Calculated properties

| formula | space group | case | theory | result |
|---|---|---|---|---|
| trigonal LuLaO3 | P3m1 | +1.6% uniaxial strain along [0001] | DFT (PBE) | lattice parameter a 3.751 Å; c-axis length 6.092 Å; ρ_calc 8.094 g/cm³; first-shell O bond distance (max.) 3.146 Å; mean ε_trans -0.341 % |
| rhombohedral ordered Sn0.4Ge0.2Si0.4 | R3m | -1% biaxial strain in the (0001) plane | GFN1-xTB (tight binding) | strain-induced change in total energy 1.938 meV per atom; average in-plane stress (tensile positive) -1.143 GPa |
| monoclinic Al8Cu3Co | C2 | - | DFT (PBEsol) | average DOS within approximately ±0.4 eV of the Fermi level 0.396 states/eV per atom |
| Cd2SSe | P-4m2 | P-4m2 order with 33% unlike pairs | DFT (PBEsol) | volume per atom 26.5 Å³ per atom |